First-principles data

triclinic Pb₄La₂O₇ (P1̄), gap: HSE06, wavelength: 589, thickness: 500 by r²SCAN with spin-orbit coupling, by independent particles and with the shift to HSE06's gap, at 589 nm => n(589 nm) with SOC (for ħω < direct Eg) 2.32, birefringence at 589 nm (if below the direct band gap, with SOC) 0.112